First-principles data

[r²SCAN] YAlC (Cmcm), (1 1 0) facet, d_slab = 16.2 Å: surface energy = 2.17 J/m2
[SevenNet-l3i5 (machine-learned potential)] BaGa2Ge2 (P-3m1), (10-11) facet, d_slab = 13.4 Å: surface energy = 0.34 J/m2
[BLYP] NiSnSb2 (P3m1), (11-20) surface, 8.2 Å film: surface energy = 0.12 J/m2
[PET-OMat-S (machine-learned potential)] La5RuSn2 (Pbam), (0 1 0) facet, d_slab = 6.2 Å: surface energy = 0.73 J/m2
[HSE06] Mn2Rh3Sb (P-3m1), (11-20) surface, 8.7 Å film (remark: doubtful: it includes the strain energy of another functional's geometry): surface energy = 1.58 J/m2
[PET-OMat-S (machine-learned potential)] Y4RuCu3 (P4/mmm), (1 1 0) facet, d_slab = 12.0 Å: surface energy = 1.05 J/m2
[r2SCAN+D3(BJ)-ATM] t-hafnium oxide, (1 0 1) facet, d_slab = 5.8 Å: surface energy = 1.41 J/m2
[PBEsol] La6Ag5Al (Cmmm), (0 1 0) facet, d_slab = 8.0 Å: surface energy = 0.83 J/m2
[PET-OMat-S (machine-learned potential)] Sr3Ga4 (Immm), (0 1 0) facet, d_slab = 9.4 Å: surface energy = 0.55 J/m2
[SevenNet-l3i5 (machine-learned potential)] ScPtAl (Pnma), (001) surface, 7.5 Å film: surface energy = 1.22 J/m2
[HSE06] ZnInNO (Pca21), (100) surface, 5.9 Å film: surface energy = 0.98 J/m2
[HSE03] MnRhNiGa (F-43m), (110) surface, 6.2 Å film (remark: doubtful: it includes the strain energy of another functional's geometry): surface energy = 1.72 J/m2
[r²SCAN] TaRuAu (I4mm), (1 1 0) facet, d_slab = 11.7 Å: surface energy = 2.06 J/m2
[PET-MAD-S 1.6 (machine-learned potential)] SnGe3C2 (P3m1), (11-20) surface, 3.6 Å film: surface energy = 0.90 J/m2
[r²SCAN] YPt2In (P21/m), (010) surface, 4.4 Å film: surface energy = 1.14 J/m2
[PET-MAD-S 1.6 (machine-learned potential)] Ag3Te (P63/mmc), (0001) facet, d_slab = 9.5 Å: surface energy = 0.62 J/m2
[MACE-MPA-0 (machine-learned potential)] Hf5Pd3 (P4/mmm), (1 1 0) facet, d_slab = 9.1 Å: surface energy = 1.55 J/m2
[HISS] Pt8PdAl2 (C2/m), (100) surface, 13.3 Å film (remark: doubtful: it includes the strain energy of another functional's geometry): surface energy = 2.12 J/m2
[mBEEF] YLuS3 (Cmcm), (1 1 0) facet, d_slab = 14.3 Å (remark: doubtful: it includes the strain energy of another functional's geometry): surface energy = 0.98 J/m2
[PBEsol] CaY4Pt5 (P4/mmm), (1 0 1) facet, d_slab = 10.2 Å: surface energy = 1.61 J/m2
[r2SCAN+SOC] ZrPo (P63/mmc), (10-10) surface, 9.8 Å film (remark: doubtful: it includes the strain energy of another functional's geometry): surface energy = 0.54 J/m2
[r²SCAN] MgAg2SiSSe3 (Cm), (010) surface, 16.2 Å film: surface energy = 0.44 J/m2
[SOGGA] YbPt3 (Pm-3m), (1 1 1) facet, d_slab = 4.7 Å (remark: doubtful: it includes the strain energy of another functional's geometry): surface energy = 1.69 J/m2
[SevenNet-0 (machine-learned potential)] YZnAsO (R-3m), (11-20) facet, d_slab = 3.9 Å: surface energy = 0.65 J/m2